crystal	symmetry	case	theory	remark	result	experimental value
Cu1 Pd2 Sn1	P4/mmm, no. 123	-	r2SCAN+SOC	-	density of states within about 0.4 eV of the Fermi energy 0.398 states/eV per atom	-
ZnTe	C222	-	r²SCAN	-	unit cell dimension a 4.299 Å; cell parameter along the b axis 7.445 Å; c-axis length 9.716 Å; ρ 6.183 g/cm3; average nearest-neighbor distance 2.691 Å; average distance from Te to its 4 nearest neighbors 2.691 Å	ZnTe (zincblende, F-43m): density = 5.7 g/cm³
Co3 Cu1 Pd2 Se8	R3m, no. 160	Pt$_{Pd}$ (4-fold site), 1 in 4	SOGGA	doubtful: it includes the strain energy of another functional's geometry	substitution energy E$_{sub}$ 0.31 eV	-
FeCo2Ni	P4mm	(110) surface, 7.0 Å film	GGA-PBEsol	-	calculated band gap E$_{g}$ 0.00 eV	-
Ti2NiZn5	I4/mmm	-	GGA-PBEsol	-	volume 13.6 Å³ per atom	-
Ag2 Sr3	R$\bar{3}$, no. 148	neutral V$_{Ag}$, 30-atom cell	GGA-PBEsol	-	density of states within about 0.4 eV of the Fermi energy 0.763 states/eV per atom	-
O4 Si1 Zn2	I$\bar{4}$2m, no. 121	(101) surface plane, 8.1 Å film	BEEF-vdW	-	surface energy σ 0.68 J/m²	-
Ni5 Pd1 Se4 Te4	Imm2, no. 44	-	HSE	doubtful: it includes the strain energy of another functional's geometry	formation energy -0.31 eV/atom	-
Na2LaYTeS3	Pm	-	PET-OMat-S (machine-learned potential)	-	volume 26.8 Å³ per atom	-
ScInSi2O7	C2	-	r2SCAN+rVV10	-	electron effective mass m* 0.54 m₀	-
At2 Sn1	C2/m, no. 12	-	r2SCAN+rVV10	-	bulk modulus K 16 GPa	-
Br3 Ce1 Cs2 I3	P1, no. 1	-	r²SCAN	-	formation energy -1.93 eV/atom	-
Al1 Mg3 Pt2 Y3	P$\bar{6}$2m, no. 189	(10$\bar{1}$0) surface plane, 12.9 Å film	r²SCAN	-	surface energy σ 1.25 J/m²	-
Ti2Si5C7	R3m	P substituting for Si (site 2 of 5), 20% P	PBEsol+SOC	doubtful: the moment doesn't fit the electron count, so bands are partly filled on this k-mesh	total magnetic moment per cell 0.708 μ_B; maximum atom-resolved spin moment 0.372 μ_B; maximum magnitude of the site-projected orbital moment 0.006 μ_B	-
Cr2 Mn1 O8 Te1	Cmmm, no. 65	neutral V$_{Cr}$, 24-atom cell	r2SCAN+rVV10	not the ground state	density of states within about 0.4 eV of the Fermi energy 0.201 states/eV per atom; total magnetic moment per cell 12 μ_B; maximum atom-resolved spin moment 2.664 μ_B	-
Na5 O6 Pu1	C2/m, no. 12	P$_{O}$ (site 1 of 2), 1 in 18	r²SCAN	-	total magnetic moment per cell 3.999 μ_B; maximum atom-resolved spin moment 1.547 μ_B	-
P1 S2 Se1 Zn1	C2/m, no. 12	-	r2SCAN+D4	-	electron effective mass m* 0.27 m₀	-
Ag1 N1 Ti2 Zr1	P4/mmm, no. 123	neutral V$_{Ti}$, 30-atom cell, from the pure elements	r²SCAN	-	formation enthalpy 2.11 eV	-
Ca1 S1 Se1 Y1	R3m, no. 160	-	r²SCAN	-	volume 23.3 Å³ per atom	-
Pd8AuIn2	C2/m	(001) surface, 12.1 Å film	HISS	-	E$_{vac}$ − E$_{F}$ 4.45 eV	-
Co3 Fe13	P4/mmm, no. 123	-	GGA-PBEsol	-	bulk modulus K 206 GPa	-
FeSi-type PtAl	-	Si$_{Pt}$, 3.12% Si	GGA-PBEsol	-	density of states within about 0.4 eV of the Fermi energy 0.162 states/eV per atom	-
Cr1 P1 Pd1	P$\bar{6}$2m, no. 189	(10$\bar{1}$0) surface plane, 5.5 Å film	r²SCAN	-	total magnetic moment per atom 1.16 Bohr magnetons per atom	-
Hf1 Pt9 Zn2	P4/mmm, no. 123	Pd$_{Pt}$ (site 3 of 4), 1 in 18	r²SCAN	-	unit cell dimension a 3.947 Å; c-axis length 11.70 Å; mean dopant–neighbour distance over the 12 closest atoms 2.769 Å; per-atom volume change ΔV/V$_{0}$ -0.073 %	-